Simulation summary

| formula | space group | case | method | remark | result |
|---|---|---|---|---|---|
| magnesium cadmium chloride (MgCd$_2$Cl$_6$) | C2/m | 2D form, 3L | rVV10 | - | effective mass of electrons 0.41 m_0 |
| strontium lead telluride (SrPb$_5$Te$_6$) | P$\bar{3}$1m | - | SevenNet-l3i5 (machine-learned potential) | - | ΔE$_f$ -0.60 eV/atom |
| Mg$_2$Zn$_5$FeSe$_4$Te$_4$ | Cm | close dopant pair | DFT-HSE06 | doubtful: it includes the strain energy of another functional's geometry | pair association energy (negative favors association) -0.133 eV |
| Mo$_3$VS$_6$Se$_2$ | Imm2 | Te at the Se position, 1 out of 4 | rev-vdW-DF2 | doubtful: it includes the strain energy of another functional's geometry | substitution energy E$_{sub}$ 0.75 eV |
| strontium nickel germanide (SrNiGe$_3$) | I4mm | neutral Sr monovacancy, relative to the pure elements, supercell of 25 atoms | DFT-r2SCAN | - | defect formation enthalpy ΔH$_f$ 3.27 eV |
| YZn4In | Cmmm | - | DFT-r2SCAN | - | density of states N(E) averaged over approximately E$_F$ ± 0.4 eV 0.358 states/eV per atom |
| zinc indium vanadium oxide (ZnIn$_2$VO$_6$) | P1 | F at the O position (site 3 of 6), 1 out of 18 | DFT-HSE06 | doubtful: the cells may differ in a second way, such as a distortion that only some of them made, so their differences needn't come from the stated change | unit-cell edge length a 5.408 Å; lattice parameter b 5.222 Å; cell parameter along the c axis 5.785 Å; mean distance between the dopant and its 4 nearest neighbours 2.318 Å |
| titanium copper gallium nitride (Ti$_4$CuGaN$_2$) | P$\bar{6}$m2 | (11$\bar{2}$0) surface, d$_{slab}$ = 7.4 Å | DFT-r2SCAN | - | average nearest-neighbour interatomic distance 2.135 Å; extent of the slab's atomic coordinates along the surface normal 5.956 Å; minimum distance between any two atoms 1.927 Å |